Within r2SCAN+rVV10, WOI3 (C2/m) (on the lattice of WOBr3) is found to have an electronic density of states near the Fermi level (within about 0.2 eV) of 0.649 states/eV per atom.
Within MACE-MPA-0 (machine-learned potential), ZnWN2 (P63/mmc) (remark: doubtful: it relaxed to a cell whose proportions differ from the given one's by over 8%) is found to have a heat of formation of -0.15 eV atom⁻¹.
spinel Ni2GeO4 (-3% uniaxial strain along [110]) was studied in PBEsol+DMFT, where its long-time d-shell moment in the paramagnet (maximum over sites) equals 1.872 μB and its largest equal-time local magnetic moment of any d shell equals 1.907 μB.
Within HSE06+D3(BJ), C2N2Te2Se (Pnma) (at 1 GPa) is found to have a calculated band gap of 1.88 eV.